r2SCAN+rVV10 run on amorphous InGaZnO4 with 6.9 OH per nm², In atom (bonded to 3 Cl, and to 2 O of the surface) of intact adsorbed InCl3, coverage 0.86 per nm² (remark: one small patch, and a learned potential made the glass; the surface is metastable, as it has a lower form; partly dissociated, with a bond stretched by over 18%; a bond of the surface opens) finished: shortest bond length In-Cl = 2.36 Å, longest bond length In-Cl = 2.75 Å, shortest bond length In-O (to the surface) = 2.07 Å, longest bond length In-O (to the surface) = 2.20 Å, height above the adsorbate-free surface's top heavy atom = 0.2 Å